Simulation summary

At the LDA level, δ-NbN shows a D(E_F) of 0.439 states/eV per atom and an average electron speed at the Fermi level of 8.876 10⁵ m/s. At the Stillinger-Weber (force field) level, an ultrathin sheet of ordered W0.5Mo0.5Se2 (strained +1% along both in-plane axes) (remark: without LO-TO splitting) shows an ω_max(Γ) of 392 1/cm.